First-principles data

Q: What does PBEsol give for scandium rhodium cobalt silicide (ScRhCoSi<sub>2</sub>) (C2, no. 5) (uniaxial [100] strain of -1%)?
A: The volume is 14.2 A^3/atom.